crystal; symmetry; method; remark; ΔE relative to the Pmm2 ordered structure (60% unlike pairs) [meV atom⁻¹]
monoclinic Ni2CoFeB4; Cm; DFT-LDA; doubtful: it includes the strain energy of another functional's geometry; -4.932